Calculations on ordered Si$_{0.5}$Ge$_{0.125}$Sn$_{0.375}$ (R3m) (under biaxial strain of -1% in the (0001) plane) with DFT (PBEsol) yield a calculated band gap of 0.00 eV.